First-principles data

According to SevenNet-l3i5 (machine-learned potential), the Fe-Co-Ni compound Fe₂CoNi (space group I4/mmm, No. 139) has a volume of 10.9 Å³/atom.
At the DFT (r2SCAN) level, the (100) facet of Be-Ni compound Be₃Ni (space group I4/mmm, No. 139) (4.7 Å film) shows a calculated band gap of 0.00 eV.
At the DFT (PBE) level, ScTaO4 (space group C2/c) shows a lattice constant a of 6.800 Å, a lattice constant b of 10.77 Å and a lattice constant c of 4.957 Å.
At the DFT (PBEsol) level, LiPd₂Sb (lithium palladium antimonide) (space group Fm3̄m, No. 225) shows a density of states within about 0.4 eV of the Fermi level of 0.442 states/eV per atom.
According to AM05, neutral Naᵢ in α-NaH₂N (space group Fddd, No. 70) (32-atom cell, from the pure elements) (remark: doubtful: it includes the strain energy of another functional's geometry) has a formation energy of 1.03 eV.
At the DFT (PBE) level, the (010) facet of Al₂AsP (space group Pmc2₁, No. 26) (6.8 Å film) shows an electron affinity of 3.92 eV.
At the DFT (PBE) level, O_F in cubic perovskite CdCsF₃ (16.7% O) shows a net spin moment of the cell of 1 μB and a largest spin moment on one atom of 0.519 μB.
According to DFT (PBE), Ti3MoN2 (space group Imm2) (under -3% of biaxial strain in the (001) plane ({001} on the underlying tetragonal axes)) has a density of states within about 0.4 eV of the Fermi level of 0.657 states/eV per atom.